DFT results

Ti2VSe4 (space group Cm, no. 8)
functional: r2SCAN
3d orbital population per Ti atom (occupied states): 2.8
VBM-referenced center of mass of the occupied Ti 3d partial DOS: -2.62 eV
3d orbital population per V atom (occupied states): 3.8
VBM-referenced center of mass of the occupied V 3d partial DOS: -1.89 eV
4p orbital population per Se atom (occupied states): 4.6
VBM-referenced center of mass of the occupied Se 4p partial DOS: -3.94 eV

Ca3Zn3In (space group C2/m, no. 12)
functional: r2SCAN
3d orbital population per Zn atom (occupied states): 10
Zn 3d-band center vs. E_F (occupied states): -7.34 eV
5s orbital population per In atom (occupied states): 1.6
In 5s-band center vs. E_F (occupied states): -5.46 eV
5p orbital population per In atom (occupied states): 3.4
In 5p-band center vs. E_F (occupied states): -2.07 eV

BaLaAuS3 (space group Cmcm, no. 63)
functional: r2SCAN+rVV10
5p orbital population per Ba atom (occupied states): 6.0
VBM-referenced center of mass of the occupied Ba 5p partial DOS: -12.50 eV
5d orbital population per La atom (occupied states): 1.9
4f orbital population per La atom (occupied states): 0.2
VBM-referenced center of mass of the occupied La 4f partial DOS: -1.36 eV
5d orbital population per Au atom (occupied states): 9.7

Ca2Sn2Bi3 (space group C2/m, no. 12)
functional: r2SCAN+rVV10
6p orbital population per Bi atom (occupied states): 3.7
Bi 6p-band center vs. E_F (occupied states): -2.30 eV

Li2MnVSe4 (space group P2/m, no. 10)
functional: r2SCAN
3d orbital population per Mn atom (occupied states): 5.3
Mn 3d-band center vs. E_F (occupied states): -3.49 eV
3d orbital population per V atom (occupied states): 3.6
V 3d-band center vs. E_F (occupied states): -1.94 eV
4p orbital population per Se atom (occupied states): 4.9
Se 4p-band center vs. E_F (occupied states): -3.06 eV

FrLi2At3 (space group Cmcm, no. 63)
functional: r2SCAN+rVV10
6p orbital population per At atom (occupied states): 5.7
VBM-referenced center of mass of the occupied At 6p partial DOS: -1.12 eV

RbAgSnBr4 (space group P2_1/m, no. 11)
functional: r2SCAN+rVV10
5p orbital population per Sn atom (occupied states): 1.5
4p orbital population per Br atom (occupied states): 5.5
VBM-referenced center of mass of the occupied Br 4p partial DOS: -2.00 eV

Ca2AgAu6 (space group P-3m1, no. 164)
functional: r2SCAN
4d orbital population per Ag atom (occupied states): 9.9
Ag 4d-band center vs. E_F (occupied states): -4.96 eV
5d orbital population per Au atom (occupied states): 9.8
Au 5d-band center vs. E_F (occupied states): -4.54 eV

ScMg2SnC (space group P4/mmm, no. 123)
functional: r2SCAN
3d orbital population per Sc atom (occupied states): 1.9
Sc 3d-band center vs. E_F (occupied states): -2.04 eV
5s orbital population per Sn atom (occupied states): 1.6
Sn 5s-band center vs. E_F (occupied states): -7.41 eV
5p orbital population per Sn atom (occupied states): 3.7
Sn 5p-band center vs. E_F (occupied states): -2.08 eV

Y3As2P (space group P-3m1, no. 164)
functional: r2SCAN
4d orbital population per Y atom (occupied states): 1.9
4s orbital population per As atom (occupied states): 1.5
As 4s-band center vs. E_F (occupied states): -10.30 eV
4p orbital population per As atom (occupied states): 4.0
As 4p-band center vs. E_F (occupied states): -2.19 eV
3p orbital population per P atom (occupied states): 4.0

MgZn3(CO3)4 (space group R-3, no. 148)
functional: r2SCAN
3d orbital population per Zn atom (occupied states): 10
VBM-referenced center of mass of the occupied Zn 3d partial DOS: -4.26 eV
2p orbital population per C atom (occupied states): 1.4
VBM-referenced center of mass of the occupied C 2p partial DOS: -6.54 eV
2p orbital population per O atom (occupied states): 4.9
VBM-referenced center of mass of the occupied O 2p partial DOS: -3.73 eV

LaRh5P2 (space group Immm, no. 71)
functional: r2SCAN
5d orbital population per La atom (occupied states): 2.1
La 5d-band center vs. E_F (occupied states): -2.89 eV
4f orbital population per La atom (occupied states): 0.2
La 4f-band center vs. E_F (occupied states): -1.81 eV
4d orbital population per Rh atom (occupied states): 8.2
Rh 4d-band center vs. E_F (occupied states): -2.75 eV